Compound & Symmetry & Case & Functional & Remark & Surface energy σ [J/m²] \\
\hline
MgSc2Fe & P4/mmm & (110) surface, 4.4 Å film & MS1 & doubtful: it includes the strain energy of another functional's geometry & 1.34 \\
NbTa$_{4}$Ti$_{2}$(010) & P-1 & slab thickness = 6.1 Å & HSE12s & doubtful: it includes the strain energy of another functional's geometry & 2.65 \\
CuAu$_{2}$Sr(10-10) & R-3m & slab thickness = 3.8 Å & r2SCAN+SOC & doubtful: it includes the strain energy of another functional's geometry & 1.05 \\
silver chloride (AgCl) & P4$_{2}$/mnm & (100)-oriented surface, slab thickness = 14.1 Å & LDA & - & -0.02 \\